[OFR2] Rh4NiPtAl6 (I4/mmm) (remark: doubtful: it includes the strain energy of another functional's geometry): mixing enthalpy with respect to P4/mmm Rh2NiAl3 and P4/mmm Rh2PtAl3 = -1.224 meV atom⁻¹